Calculated properties

At the HSE06 (relaxed in HSE06) level, nitrogen substituting for oxygen in amorphous InGaZnO4 with a low density of 5.24 g/cm³ (at an O site originally bonded to Ga at 1.86 Å, Ga at 1.88 Å, Zn at 2.04 Å) (remark: a learned potential made the glass; not checked against measurements, and a related check on crystals missed; one site in one model) shows a (+/0) level's depth below the conduction band minimum of 1.34 eV, a (0/−) level's depth below the conduction band minimum of 0.74 eV, a (+/−) level relative to the valence band maximum of 1.69 eV, a (+/0) level relative to the valence band maximum of 1.39 eV and a (0/−) level relative to the valence band maximum of 1.99 eV.